| Compound | Symmetry | Functional | Magnetisation μ0M [T] | Electron spin polarisation at εF [%] |
|---|---|---|---|---|
| tetragonal BiGa₂La₅ | I4/mcm | r2SCAN meta-GGA | 0.044 | 22 |
| orthorhombic BaCo₂Fe₆O₂₄Sr₇ | Amm2 | r²SCAN+U | 0.76 | 54 |